r2SCAN predicts that Li8Ta2O9 (P-1, no. 2) has an elastic stiffness C44 of 90.0 GPa, an elastic stiffness C55 of 50.1 GPa, an elastic stiffness C66 of 75.5 GPa, an elastic stiffness C14 of 9.1 GPa, an elastic stiffness C15 of 4.9 GPa and an elastic stiffness C16 of 0.9 GPa.
r2SCAN predicts that Cs3WH7 (Fmm2, no. 42) has a m_h* along b of 12 m₀ and a c-axis hole effective mass of 12 m₀.
r2SCAN gives LaScHfIr2 (I-4m2, no. 119) an E_form of -0.9 eV per atom.
r2SCAN+rVV10 gives MgSc2Te4 (Fd-3m) a shear modulus of 16.3 GPa, a Young modulus of 44.0 GPa, a Poisson's ratio σ of 0.35, a density of 4.74 g/cc, a bulk modulus of elasticity of 49.0 GPa and a universal anisotropy of 0.82.
HSE06 predicts that Ag2MoO5 (C2/c) has a calculated energy gap of 1.0 eV.
r2SCAN predicts that Cs2NaPbF6 (Fm-3m, no. 225) has an electron band mass of 3.10 m₀.
r2SCAN gives CaMgIn (P4/nmm, no. 129) an imaginary part of the interband dielectric function at 0.5 eV of 38, an imaginary part of the interband dielectric function at 0.75 eV of 20, an imaginary part of the interband dielectric function at 1 eV of 15, an imaginary part of the interband dielectric function at 1.25 eV of 27, an imaginary part of the interband dielectric function at 1.5 eV of 29 and an imaginary part of the interband dielectric function at 2 eV of 20.
GW (G0W0 from r2SCAN) predicts that α-FeO(OH) has a calculated smallest direct band-gap energy E_g,dir of 2.82 eV, a calculated E_gap with SO coupling of 2.82 eV, a QP renormalization factor Z_VBM of 0.66 and a Z_CBM of 0.63.